Simulation summary

ωB97X-D3(BJ) gives the product complex of the gas-phase ligand exchange Ir(hfac)(CO)2 + Al(CH3)3 → Ir(CH3)(CO)2 + Al(hfac)(CH3)2 (singlet; hfac: hexafluoroacetylacetonate) a Ir-O distance (bond that the reaction breaks) of 3.36 Å, a Ir-O Mayer bond order (bond that the reaction breaks) of 0.00, a Al-C distance (bond that the reaction breaks) of 3.03 Å, a Al-C Mayer bond order (bond that the reaction breaks) of 0.12, a Ir-C distance (bond that the reaction forms) of 2.11 Å and a Ir-C Mayer bond order (bond that the reaction forms) of 0.83.

ωB97X-D3(BJ) gives the O-atom transfer IrH(CO)3(g) + N2O(g) → IrH(O)(CO)3(g) + N2(g) (remark: a species has a lower, rearranged form) a Ir-O distance (new bond in the first product) of 1.83 Å, a Ir-O Mayer bond order (new bond in the first product) of 1.37 and a Hirshfeld charge on the Ir in the first product of 0.14 e.